Simulation summary

When the reaction Ru(CH3NC(CH3)NCH2)(Me-amd)* → Ru(Me-amd)* + CH3NC(CH3)NCH2* on Ru(0001) (Me-amd: N,N'-dimethylacetamidinate) is calculated with harmonic transition-state theory on optB88-vdW//rev-vdW-DF2 (remark: the same calculation in rev-vdW-DF2 missed its lab check on barriers), the log10 of the forward rate constant in s⁻¹ at 200 °C is 7.0, the log10 of the forward rate constant in s⁻¹ at 300 °C is 8.6, the log10 of the forward rate constant in s⁻¹ at 400 °C is 9.7 and the log10 of the backward rate constant in site⁻¹ s⁻¹ at 300 °C and unit coverages is 6.7.
When decomposition of surface-bound SiCl to Cl* and Si* on Si-terminated NiSi2 (111) is calculated with harmonic transition-state theory on optB88-vdW//rev-vdW-DF2 (remark: the same calculation in rev-vdW-DF2 missed its lab check on barriers; the barrier may be too low, as DFT didn't follow the whole path), the log10 of the forward rate constant in s⁻¹ at 200 °C is 8.9, the log10 of the forward rate constant in s⁻¹ at 300 °C is 9.5, the log10 of the forward rate constant in s⁻¹ at 400 °C is 10.0 and the log10 of the backward rate constant in site⁻¹ s⁻¹ at 300 °C and unit coverages is 4.6.
When Al(CH3CH(CH2)CH3)2* → Al(CH3CH(CH2)CH3)* + CH3CH(CH2)CH3* on the Al/Ir-terminated IrAl(110) surface is calculated with harmonic transition-state theory on r2SCAN+rVV10//rev-vdW-DF2 (remark: the same calculation in rev-vdW-DF2 missed its lab check on barriers), the log10 of the forward rate constant in s⁻¹ at 200 °C is 8.1, the log10 of the forward rate constant in s⁻¹ at 300 °C is 8.9, the log10 of the forward rate constant in s⁻¹ at 400 °C is 9.5 and the log10 of the backward rate constant in site⁻¹ s⁻¹ at 300 °C and unit coverages is 6.4.
When NH2CH2CH2NH2(a) → NH2CH2CH2NH(a) + H(a) on NiAl(110)-Al/Ni is calculated with harmonic transition-state theory on optB88-vdW//rev-vdW-DF2 (remark: the same calculation in rev-vdW-DF2 missed its lab check on barriers), the log10 of the forward rate constant in s⁻¹ at 200 °C is 5.8, the log10 of the forward rate constant in s⁻¹ at 300 °C is 7.0, the log10 of the forward rate constant in s⁻¹ at 400 °C is 7.9, the log10 of the backward rate constant in site⁻¹ s⁻¹ at 300 °C and unit coverages is 6.0 and the log10 of the reactive sticking coefficient at 300 °C is 0.0.
We ran harmonic transition-state theory on RPBE//rev-vdW-DF2 on decomposition of adsorbed CF3CO to adsorbed CF3 and adsorbed CO on the Rh(111) surface and found that its log10 of the forward rate constant in s⁻¹ at 200 °C is -0.7, its log10 of the forward rate constant in s⁻¹ at 300 °C is 1.8, its log10 of the forward rate constant in s⁻¹ at 400 °C is 3.6 and its log10 of the backward rate constant in site⁻¹ s⁻¹ at 300 °C and unit coverages is -8.3.
We ran harmonic transition-state theory on r2SCAN+rVV10//rev-vdW-DF2 on dissociation of adsorbed N(CH3)2 into CH3NCH2* and H* on Si-terminated TaSi2(10-12) (remark: the same calculation in rev-vdW-DF2 missed its lab check on barriers) and found that its log10 of the forward rate constant in s⁻¹ at 200 °C is -1.7, its log10 of the forward rate constant in s⁻¹ at 300 °C is 1.0, its log10 of the forward rate constant in s⁻¹ at 400 °C is 3.0 and its log10 of the backward rate constant in site⁻¹ s⁻¹ at 300 °C and unit coverages is 2.0.
When the Cu(111) surface step *Cu(acac)2 + *H → *Cu(acac) + *Hacac (Hacac: acetylacetone (enol), acac: acetylacetonate) is calculated with harmonic transition-state theory on RPBE//rev-vdW-DF2 (remark: the saddle is only one stage's, and another may be higher; DFT didn't follow the whole path), the log10 of the forward rate constant in site⁻¹ s⁻¹ at 200 °C and unit coverages is 5.1, the log10 of the forward rate constant in site⁻¹ s⁻¹ at 300 °C and unit coverages is 6.4, the log10 of the forward rate constant in site⁻¹ s⁻¹ at 400 °C and unit coverages is 7.4 and the log10 of the backward rate constant in site⁻¹ s⁻¹ at 300 °C and unit coverages is -2.0.
When the elementary step Al(C2H5)3I* + TiI3* → Al(C2H5)2I* + Ti(C2H5)I3* on Al-terminated Al3Ti(110) is calculated with harmonic transition-state theory on rev-vdW-DF2 (remark: this method missed its lab check on barriers; the barrier may be too low, as DFT didn't follow the whole path), the log10 of the forward rate constant in site⁻¹ s⁻¹ at 200 °C and unit coverages is 5.6, the log10 of the forward rate constant in site⁻¹ s⁻¹ at 300 °C and unit coverages is 6.7, the log10 of the forward rate constant in site⁻¹ s⁻¹ at 400 °C and unit coverages is 7.5 and the log10 of the backward rate constant in site⁻¹ s⁻¹ at 300 °C and unit coverages is 4.3.
When the reaction CCCH(O)O* → CCCHO* + O* on Mo(321) is calculated with harmonic transition-state theory on r2SCAN+rVV10//rev-vdW-DF2 (remark: the same calculation in rev-vdW-DF2 missed its lab check on barriers), the log10 of the forward rate constant in s⁻¹ at 200 °C is 12.2, the log10 of the forward rate constant in s⁻¹ at 300 °C is 12.4, the log10 of the forward rate constant in s⁻¹ at 400 °C is 12.5 and the log10 of the backward rate constant in site⁻¹ s⁻¹ at 300 °C and unit coverages is -1.0.
We ran harmonic transition-state theory on RPBE//rev-vdW-DF2 on the reaction Ta(N(CH3)2)(NH3)* → Ta(N(CH3)2)(NH2)* + H* on N-terminated ε-TaN(10-11) and found that its log10 of the forward rate constant in s⁻¹ at 200 °C is 3.3, its log10 of the forward rate constant in s⁻¹ at 300 °C is 4.9, its log10 of the forward rate constant in s⁻¹ at 400 °C is 6.0 and its log10 of the backward rate constant in site⁻¹ s⁻¹ at 300 °C and unit coverages is -4.2.
We ran harmonic transition-state theory on optB88-vdW//rev-vdW-DF2 on the reaction Al(N(CH3)2)(EtCp)* → Al(EtCp)* + N(CH3)2* on Al/Co-terminated CoAl(110) (remark: the same calculation in rev-vdW-DF2 missed its lab check on barriers) and found that its log10 of the forward rate constant in s⁻¹ at 200 °C is 5.2, its log10 of the forward rate constant in s⁻¹ at 300 °C is 6.6, its log10 of the forward rate constant in s⁻¹ at 400 °C is 7.7 and its log10 of the backward rate constant in site⁻¹ s⁻¹ at 300 °C and unit coverages is 6.8.
We ran harmonic transition-state theory on optB88-vdW//rev-vdW-DF2 on the reaction Sc(CH3)Cp2* → ScCp2* + CH3* on Al/Sc-terminated Al3Sc(111) (remark: the same calculation in rev-vdW-DF2 missed its lab check on barriers; the barrier may be far too high, as the path may not begin at the reactant's lowest pose; the saddle is mainly another motion than the bond's breaking) and found that its log10 of the forward rate constant in s⁻¹ at 200 °C is 5.7, its log10 of the forward rate constant in s⁻¹ at 300 °C is 7.0, its log10 of the forward rate constant in s⁻¹ at 400 °C is 7.9 and its log10 of the backward rate constant in site⁻¹ s⁻¹ at 300 °C and unit coverages is 5.0.
We ran harmonic transition-state theory on optB88-vdW//rev-vdW-DF2 on Mo(NH2)F3* → MoF3* + NH2* on the Mo/N-terminated β-Mo2N(001) surface (remark: the same calculation in rev-vdW-DF2 missed its lab check on barriers) and found that its log10 of the forward rate constant in s⁻¹ at 200 °C is 1.3, its log10 of the forward rate constant in s⁻¹ at 300 °C is 3.4, its log10 of the forward rate constant in s⁻¹ at 400 °C is 4.9 and its log10 of the backward rate constant in site⁻¹ s⁻¹ at 300 °C and unit coverages is 9.3.
When the reaction C2H5* → CH3* + CH2* on Al-terminated RuAl(100) is calculated with harmonic transition-state theory on RPBE//rev-vdW-DF2, the log10 of the forward rate constant in s⁻¹ at 200 °C is -10.9, the log10 of the forward rate constant in s⁻¹ at 300 °C is -6.7, the log10 of the forward rate constant in s⁻¹ at 400 °C is -3.6 and the log10 of the backward rate constant in site⁻¹ s⁻¹ at 300 °C and unit coverages is -4.4.
We ran harmonic transition-state theory on r2SCAN+rVV10//rev-vdW-DF2 on CH3NH2* → CH3* + NH2* on the Si-terminated ZrSi2(021) surface (c < a < b) (remark: the same calculation in rev-vdW-DF2 missed its lab check on barriers) and found that its log10 of the forward rate constant in s⁻¹ at 200 °C is 1.3, its log10 of the forward rate constant in s⁻¹ at 300 °C is 3.6, its log10 of the forward rate constant in s⁻¹ at 400 °C is 5.3, its log10 of the backward rate constant in site⁻¹ s⁻¹ at 300 °C and unit coverages is -15.1 and its log10 of the reactive sticking coefficient at 300 °C is -3.9.
When Al–F bond cleavage (Al(N(CH3)2)2F* → Al(N(CH3)2)2* + F*) on the Al/Rh termination of RhAl(110) is calculated with harmonic transition-state theory on rev-vdW-DF2 (remark: this method missed its lab check on barriers), the log10 of the forward rate constant in s⁻¹ at 200 °C is 3.9, the log10 of the forward rate constant in s⁻¹ at 300 °C is 5.7, the log10 of the forward rate constant in s⁻¹ at 400 °C is 6.9, the log10 of the backward rate constant in site⁻¹ s⁻¹ at 300 °C and unit coverages is 11.6 and the log10 of the reactive sticking coefficient at 300 °C is 0.0.
When SiC* → C* + Si* on Ir(211) is calculated with harmonic transition-state theory on rev-vdW-DF2 (remark: this method missed its lab check on barriers), the log10 of the forward rate constant in s⁻¹ at 200 °C is 9.1, the log10 of the forward rate constant in s⁻¹ at 300 °C is 9.8, the log10 of the forward rate constant in s⁻¹ at 400 °C is 10.3 and the log10 of the backward rate constant in site⁻¹ s⁻¹ at 300 °C and unit coverages is 2.3.
We ran harmonic transition-state theory on r2SCAN+rVV10//rev-vdW-DF2 on the reaction RuCp2* → Ru(Cp)* + (Cp)* on Ru/Si-terminated CsCl-type RuSi(110) (remark: the same calculation in rev-vdW-DF2 missed its lab check on barriers; the saddle is mainly another motion than the bond's breaking) and found that its log10 of the forward rate constant in s⁻¹ at 200 °C is -10.0, its log10 of the forward rate constant in s⁻¹ at 300 °C is -6.0, its log10 of the forward rate constant in s⁻¹ at 400 °C is -3.2, its log10 of the backward rate constant in site⁻¹ s⁻¹ at 300 °C and unit coverages is -13.6 and its log10 of the reactive sticking coefficient at 300 °C is -16.0.
We ran harmonic transition-state theory on RPBE//rev-vdW-DF2 on the dissociation of CH2CH* into C2H2* and H* on the Si-terminated TiSi(210) surface (lattice parameters b < c < a) and found that its log10 of the forward rate constant in s⁻¹ at 200 °C is 4.4, its log10 of the forward rate constant in s⁻¹ at 300 °C is 5.9, its log10 of the forward rate constant in s⁻¹ at 400 °C is 6.9 and its log10 of the backward rate constant in site⁻¹ s⁻¹ at 300 °C and unit coverages is 7.1.
When the reaction SiCl2OCH3* → SiClOCH3* + Cl* on Si-terminated NbSi2(10-12) is calculated with harmonic transition-state theory on rev-vdW-DF2 (remark: this method missed its lab check on barriers; the surface itself rearranges), the log10 of the forward rate constant in s⁻¹ at 200 °C is 7.4, the log10 of the forward rate constant in s⁻¹ at 300 °C is 8.2, the log10 of the forward rate constant in s⁻¹ at 400 °C is 8.7 and the log10 of the backward rate constant in site⁻¹ s⁻¹ at 300 °C and unit coverages is 7.2.
We ran harmonic transition-state theory on rev-vdW-DF2 on CHNH(a) → CNH(a) + H(a) on NiSi(111)-Ni/Si (remark: this method missed its lab check on barriers) and found that its log10 of the forward rate constant in s⁻¹ at 200 °C is -1.8, its log10 of the forward rate constant in s⁻¹ at 300 °C is 0.9, its log10 of the forward rate constant in s⁻¹ at 400 °C is 2.8 and its log10 of the backward rate constant in site⁻¹ s⁻¹ at 300 °C and unit coverages is 3.0.
When the reaction AlH3* → AlH2* + H* on Ni(111) is calculated with harmonic transition-state theory on optB88-vdW//rev-vdW-DF2 (remark: the same calculation in rev-vdW-DF2 missed its lab check on barriers; a reactant or product has no intact minimum; further bonds break past the saddle), the log10 of the forward rate constant in s⁻¹ at 200 °C is 12.8, the log10 of the forward rate constant in s⁻¹ at 300 °C is 12.9, the log10 of the forward rate constant in s⁻¹ at 400 °C is 13.0 and the log10 of the reactive sticking coefficient at 300 °C is 0.0.
When the reaction SiHCH2CHCH2* → CH2CHCH2* + SiH* on Si-terminated MnP-type RhSi(011) (axes b < a < c) is calculated with harmonic transition-state theory on optB88-vdW//rev-vdW-DF2 (remark: the same calculation in rev-vdW-DF2 missed its lab check on barriers), the log10 of the forward rate constant in s⁻¹ at 200 °C is 9.3, the log10 of the forward rate constant in s⁻¹ at 300 °C is 10.2, the log10 of the forward rate constant in s⁻¹ at 400 °C is 10.9 and the log10 of the backward rate constant in site⁻¹ s⁻¹ at 300 °C and unit coverages is 11.4.
When Al(CH3)3* decomposition to Al(CH3)2* + CH3* on an Al-terminated γ-TiAl(110) slab is calculated with harmonic transition-state theory on r2SCAN+rVV10//rev-vdW-DF2 (remark: the same calculation in rev-vdW-DF2 missed its lab check on barriers; the slab's lower magnetic state isn't used), the log10 of the forward rate constant in s⁻¹ at 200 °C is 11.7, the log10 of the forward rate constant in s⁻¹ at 300 °C is 11.8, the log10 of the forward rate constant in s⁻¹ at 400 °C is 11.8, the log10 of the backward rate constant in site⁻¹ s⁻¹ at 300 °C and unit coverages is 12.4 and the log10 of the reactive sticking coefficient at 300 °C is 0.0.